Simulation summary

We ran HSE03 on Ti3WAl2C2 in No. 156 and found that its mean density of states in a window of roughly ±0.2 eV centred on EF is 0.276 states/eV per atom.
When the (001) surface of NiSeS in P213 (11.3 Å film) is calculated with r2SCAN meta-GGA, the mean density of states in a window of roughly ±0.2 eV centred on EF is 0.651 states/eV per atom.
We ran HSE06 hybrid DFT on the (100) surface of Hf2WSi2 in P4/mbm (6.6 Å film) and found that its mean density of states in a window of roughly ±0.2 eV centred on EF is 0.698 states/eV per atom.
We ran r2SCAN meta-GGA on a (111) thin film of VPd3 (~11 Å thick, outermost Pd replaced by Pt) and found that its mean density of states in a window of roughly ±0.2 eV centred on EF is 0.974 states/eV per atom, its spin polarisation in the vicinity of the Fermi level is 40.28 % and its highest spin magnetic moment among all atomic sites is 1.950 Bohr magnetons.
We ran DFT (PBEsol) on Mg4AlSn in No. 123 and found that its mean density of states in a window of roughly ±0.2 eV centred on EF is 0.348 states/eV per atom, its Hill shear modulus is 22.14 GPa, its Hill-averaged Young's modulus is 56.54 GPa, its elastic constant C11 is 68.79 GPa, its elastic constant C12 is 24.57 GPa and its elastic constant C13 is 32.32 GPa.
When the (100) surface of V8Ni in I4/mmm (8.7 Å film) is calculated with r2SCAN meta-GGA (remark: doubtful: the cells may be in different spin or electronic states, so their differences needn't come from the stated change), the mean density of states in a window of roughly ±0.2 eV centred on EF is 1.370 states/eV per atom.
When Nb5Co in No. 65 is calculated with DFT (PBEsol), the mean density of states in a window of roughly ±0.2 eV centred on EF is 0.897 states/eV per atom.
When Ag4Cu3 in C2/m is calculated with DFT (PBEsol), the mean density of states in a window of roughly ±0.2 eV centred on EF is 0.280 states/eV per atom.
When the (110) surface of Zr5Fe4Rh in P4/mmm (8.9 Å film) is calculated with HSE03, the mean density of states in a window of roughly ±0.2 eV centred on EF is 0.579 states/eV per atom, the spin polarisation in the vicinity of the Fermi level is -2.49 % and the highest spin magnetic moment among all atomic sites is 2.945 Bohr magnetons.
When the (101) surface of Mg2Sc2Co in I4/mmm (12.3 Å film) is calculated with DFT (PBEsol), the mean density of states in a window of roughly ±0.2 eV centred on EF is 0.808 states/eV per atom, the spin polarisation in the vicinity of the Fermi level is 2.59 % and the highest spin magnetic moment among all atomic sites is 0.245 Bohr magnetons.
When the (110) surface of Zr2Ni2In in No. 65 (7.5-Å-thick slab) is calculated with r2SCAN+rVV10, the mean density of states in a window of roughly ±0.2 eV centred on EF is 0.934 states/eV per atom.
When the (110) surface of Ti2V2Mn in No. 139 (4.3-Å-thick slab) is calculated with DFT (PBEsol), the mean density of states in a window of roughly ±0.2 eV centred on EF is 1.388 states/eV per atom, the spin polarisation in the vicinity of the Fermi level is -3.79 % and the highest spin magnetic moment among all atomic sites is 1.605 Bohr magnetons.
When a (110) thin film of Ti4CuZn (~10 Å thick, outermost Cu replaced by Ag) is calculated with HSE06 hybrid DFT, the mean density of states in a window of roughly ±0.2 eV centred on EF is 0.419 states/eV per atom, the spin polarisation in the vicinity of the Fermi level is 14.58 % and the highest spin magnetic moment among all atomic sites is 1.233 Bohr magnetons.
We ran HSEsol on the (110) surface of Pd2Ag2Al in No. 139 (4.1-Å-thick slab) (remark: doubtful) and found that its mean density of states in a window of roughly ±0.2 eV centred on EF is 0.301 states/eV per atom.
We ran rVV10 on a (100) thin film of ZrS (~9 Å thick, outermost S replaced by Te) and found that its mean density of states in a window of roughly ±0.2 eV centred on EF is 0.784 states/eV per atom.
When the (10-10) surface of PtCu2 in No. 164 (11.6-Å-thick slab) is calculated with HSE12s, the mean density of states in a window of roughly ±0.2 eV centred on EF is 0.306 states/eV per atom.